Crystal	Space group	System	Method	E_vac − E_F [eV]
NiCuAl	P3m1, No. 156	(11-20) slab, 6.7-Å-thick slab	GGA-PBE	4.19